Simulation summary

r2SCAN+rVV10 predicts that WO₂Cl₂ [Cmcm] has a lowest ω_opt(Γ) (< 0 if imaginary) of 22.97 cm^-1.

HSE predicts that infinite-layer SrCuO2 [P4/mmm] (+2.25% uniaxial strain along [100]) has a lowest ω_opt(Γ) (< 0 if imaginary) of 146.0 cm^-1.

r²SCAN gives stannite Cu₂CdSiTe₄ (+3% biaxial strain in (110), no Poisson relaxation) a lowest ω_opt(Γ) (< 0 if imaginary) of 47.54 cm^-1.

r²SCAN gives CdZn2Te3 [C2221] a lowest ω_opt(Γ) (< 0 if imaginary) of 39.62 cm^-1, an average lattice thermal conductivity at 300 K of 6.290 W/(m·K) and a lattice thermal conductivity (κ_xx + κ_yy + κ_zz)/3 at 300 K with one isotope per element of 6.427 W/(m·K).

GGA-PBEsol gives Cu₃Sn [P6₃/mmc] (shear strain of +1.5% between the [11̄00] and [112̄0] directions) a lowest ω_opt(Γ) (< 0 if imaginary) of 84.96 cm^-1.

r²SCAN predicts that chalcopyrite Ga₀.₅Al₀.₅As [I4̄2d] has a lowest ω_opt(Γ) (< 0 if imaginary) of 90.29 cm^-1, an average lattice thermal conductivity at 300 K of 39.60 W/(m·K), a κ_L (⊥ c, 300 K) of 39.76 W/(m·K), a lattice thermal conductivity in the c direction at 300 K of 39.29 W/(m·K) and a lattice thermal conductivity (κ_xx + κ_yy + κ_zz)/3 at 300 K with one isotope per element of 40.16 W/(m·K). Measurements on Ga0.5Al0.5As (alloy, F-43m) find a thermal conductivity of 11 W/(m K) (alloy).

HSEsol+SOC gives BaHOBr [P6₃mc] a lowest ω_opt(Γ) (< 0 if imaginary) of 21.50 cm^-1.

PET-OMat-S (machine-learned potential) predicts that CuAu₂InSb₂ [P4̄m2] has a lowest ω_opt(Γ) (< 0 if imaginary) of -29.10 cm^-1.